Calculated properties

| crystal | space group | case | method | work function [eV] |
|---|---|---|---|---|
| beta-MoB | Cmcm, no. 63 | (150) surface plane | r²SCAN | 4.64 |
| monoclinic LaPd$_{2}$In$_{2}$ | P2$_{1}$/m, no. 11 | (012) surface plane | r²SCAN | 3.79 |
| orthorhombic Ca$_{3}$Au$_{2}$Bi$_{2}$ | Immm, no. 71 | (001) surface plane | r2SCAN+rVV10 | 3.24 |
| rhombohedral CoNiSi$_{4}$ | R-3m, no. 166 | (01-12) surface plane, no spin | r²SCAN | 4.99 |
| orthorhombic TbRhAs | Pnma, no. 62 | (101) surface plane | r²SCAN | 3.02 |
| cubic Hg$_{27}$AsS$_{26}$ | F-43m, no. 216 | (110) surface plane | r²SCAN | 5.79 |
| tetragonal Nb$_{5}$Si$_{2}$As | I4/mcm, no. 140 | (111) surface plane | r2SCAN+rVV10 | 4.11 |
| tetragonal Sc$_{2}$TcSi$_{2}$ | P4/mbm, no. 127 | (221) surface plane | r²SCAN | 3.90 |
| Ti5As3 | Pnma | (021) surface | r²SCAN | 3.96 |
| HfZrO | P21/c | (001) surface | r²SCAN | 3.21 |
| orthorhombic Ga$_{5}$Pb | Cmmm, no. 65 | (001) surface plane | r²SCAN | 4.12 |
| trigonal Ba$_{2}$NiSn$_{6}$ | P-3m1, no. 164 | (21-30) surface plane, no spin | r²SCAN | 3.27 |
| ZrCuSiAs | P4/nmm | (110) surface | r²SCAN | 4.21 |
| tetragonal Sc$_{2}$PdIn | P4/mmm, no. 123 | (102) surface plane | r²SCAN | 3.80 |
| orthorhombic K$_{3}$Hg$_{8}$In$_{3}$ | Immm, no. 71 | (100) surface plane | r2SCAN+rVV10 | 3.37 |
| tetragonal Ca$_{4}$In$_{2}$O | I4$_{1}$/amd, no. 141 | (112) surface plane | r2SCAN+rVV10 | 2.89 |